DFT results

At the PBE level, Pb₂TiVO₆ in P4/mmm shows a density of states within about 0.4 eV of the Fermi energy of 0.258 states/eV per atom.
At the PBE+D3(BJ) level, neutral S(W) in WTaS₂Se₂ in P-6m2 (24-atom simulation cell) shows a density of states within about 0.4 eV of the Fermi energy of 0.472 states/eV per atom.
At the revPBE level, Au(Pt) in Ir₃Pt in Pmmn (Au doping level: 12.5%) shows a density of states within about 0.4 eV of the Fermi energy of 1.086 states/eV per atom.
According to r²SCAN, Ge₃Sn₃Si₂ in Cm has a density of states within about 0.4 eV of the Fermi energy of 0.059 states/eV per atom.
According to PBEsol, N(C) (next to 4 Si) in TaSi₂C₂Sn in Imm2 (N doping level: 25%) has a density of states within about 0.4 eV of the Fermi energy of 0.206 states/eV per atom.
At the r²SCAN level, LaThZn in Ima2 shows a density of states within about 0.4 eV of the Fermi energy of 1.082 states/eV per atom, an ω_max(Γ) of the simulation cell of 176.2 cm-1 and an energy relative to the composition-weighted average of Th₂Zn and La₂Zn in their I4/mcm forms of 40.84 meV atom⁻¹.
According to optB86b-vdW, Pb(Pt) in L12-ordered Fe₃Pt (1 in every 8 substituted) has a density of states within about 0.4 eV of the Fermi energy of 1.163 states/eV per atom, a spin polarization ratio near the Fermi energy of -29.03 %, a net μ_spin per cell of 61.89 μB and a largest atomic spin magnetic moment of 2.490 μB.
At the PBE level, Ga(Si) (next to 4 Co) in Co₂NiSi₆ in P-3m1 (1 in every 24 substituted) shows a density of states within about 0.4 eV of the Fermi energy of 0.281 states/eV per atom.
According to PBEsol, CoNi₂Si₆ in P-3m1 has a density of states within about 0.4 eV of the Fermi energy of 0.207 states/eV per atom.
According to optB86b-vdW, Ti in P6/mmm has a density of states within about 0.4 eV of the Fermi energy of 1.073 states/eV per atom.
According to SCAN, Zr₃Cu₂Au₂Pb₂ in Amm2 has a density of states within about 0.4 eV of the Fermi energy of 0.427 states/eV per atom.
According to PBEsol, Sb substituting for Se (site 2 of 3) in Cu2SSe in P3m1 (16.7% Sb) has a density of states within about 0.4 eV of the Fermi energy of 0.328 states/eV per atom.